First-principles data

- rock-salt NaCl (Fm-3m), (110) surface, 10.0 Å film: DFT-PBE mean distance to the nearest neighbour 2.769 Å, distance between the film's outermost nuclei 8.052 Å, shortest distance between two atoms 2.717 Å